DFT-r2SCAN predicts that RhPt₂ZnO₆ (Cmmm, no. 65) has a second-order elastic constant C11 of 347 GPa, a second-order elastic constant C12 of 164 GPa, a second-order elastic constant C13 of 133 GPa, a second-order elastic constant C22 of 365 GPa, a second-order elastic constant C23 of 160 GPa and a second-order elastic constant C33 of 342 GPa.

r2SCAN+rVV10 gives In₂SrBa₂As₄ (C2/m, no. 12) a second-order elastic constant C44 of 14.5 GPa, a second-order elastic constant C55 of 21.0 GPa, a second-order elastic constant C66 of 28.1 GPa, a second-order elastic constant C15 of -0.9 GPa, a second-order elastic constant C25 of -3.5 GPa and a second-order elastic constant C35 of 5.0 GPa.

r2SCAN+rVV10 predicts that Mn2PS6 (P-31m) has a second-order elastic constant C11 of 187 GPa, a second-order elastic constant C12 of 31.5 GPa, a second-order elastic constant C13 of 12.3 GPa, a second-order elastic constant C33 of 33.0 GPa, a second-order elastic constant C44 of 10.5 GPa and a second-order elastic constant C15 of 4.3 GPa.

r2SCAN+U predicts that KMo2O2(PO4)(P2O7) (C2/c) has a second-order elastic constant C46 of 0.8 GPa.

DFT-r2SCAN gives Co₃MnTi₂ (Cmmm, no. 65) a second-order elastic constant C44 of 114 GPa, a second-order elastic constant C55 of 115 GPa and a second-order elastic constant C66 of 86.3 GPa.

r2SCAN+U predicts that V₆BaO₁₁ (Cmcm, no. 63) has a second-order elastic constant C44 of 97.9 GPa, a second-order elastic constant C55 of 86.4 GPa and a second-order elastic constant C66 of 52.5 GPa.

DFT-r2SCAN gives YGdO₃ (Pnma, no. 62) a second-order elastic constant C44 of 63.2 GPa, a second-order elastic constant C55 of 62.8 GPa and a second-order elastic constant C66 of 71.1 GPa.

DFT-r2SCAN gives InAg₂Ca₈ (Cm, no. 8) a second-order elastic constant C11 of 35.3 GPa, a second-order elastic constant C12 of 18.4 GPa, a second-order elastic constant C13 of 18.3 GPa, a second-order elastic constant C22 of 46.2 GPa, a second-order elastic constant C23 of 20.2 GPa and a second-order elastic constant C33 of 37.9 GPa.

DFT-r2SCAN gives Au₇Rb₃ (Cmmm, no. 65) a second-order elastic constant C44 of 31.6 GPa, a second-order elastic constant C55 of 8.5 GPa and a second-order elastic constant C66 of 20.1 GPa.

DFT-r2SCAN predicts that YNiAl11 (C2/m) has a second-order elastic constant C44 of 50.2 GPa, a second-order elastic constant C55 of 36.5 GPa, a second-order elastic constant C66 of 33.9 GPa, a second-order elastic constant C15 of -2.9 GPa, a second-order elastic constant C25 of -8.6 GPa and a second-order elastic constant C35 of 3.4 GPa.

DFT-r2SCAN gives Ga₁₂PdY₄ (Im3̄m, no. 229) a second-order elastic constant C11 of 161 GPa, a second-order elastic constant C12 of 49.3 GPa and a second-order elastic constant C44 of 60.8 GPa.

DFT-r2SCAN predicts that V4AlC2S (P-6m2) has a second-order elastic constant C11 of 357 GPa, a second-order elastic constant C12 of 82.3 GPa, a second-order elastic constant C13 of 128 GPa, a second-order elastic constant C33 of 333 GPa and a second-order elastic constant C44 of 156 GPa.

r2SCAN+rVV10 gives Mg₂BaSb₂ (I4/mmm, no. 139) a second-order elastic constant C11 of 85.1 GPa, a second-order elastic constant C12 of 12.6 GPa, a second-order elastic constant C13 of 21.0 GPa, a second-order elastic constant C33 of 64.4 GPa, a second-order elastic constant C44 of 11.1 GPa and a second-order elastic constant C66 of 21.8 GPa.

DFT-r2SCAN predicts that Tb₅S₇ (C2/m, no. 12) has a second-order elastic constant C11 of 133 GPa, a second-order elastic constant C12 of 56.3 GPa, a second-order elastic constant C13 of 61.1 GPa, a second-order elastic constant C22 of 160 GPa, a second-order elastic constant C23 of 46.4 GPa and a second-order elastic constant C33 of 134 GPa.

DFT-r2SCAN gives Mg₆SrSi₂ (P4/mmm, no. 123) a second-order elastic constant C11 of 95.3 GPa, a second-order elastic constant C12 of 21.0 GPa, a second-order elastic constant C13 of 27.4 GPa, a second-order elastic constant C33 of 86.6 GPa, a second-order elastic constant C44 of 33.5 GPa and a second-order elastic constant C66 of 39.4 GPa.

DFT-r2SCAN gives Cd2P2O7 (P-1) a second-order elastic constant C44 of 38.2 GPa, a second-order elastic constant C55 of 27.6 GPa, a second-order elastic constant C66 of 33.1 GPa, a second-order elastic constant C14 of -4.2 GPa, a second-order elastic constant C15 of 4.9 GPa and a second-order elastic constant C16 of -2.8 GPa.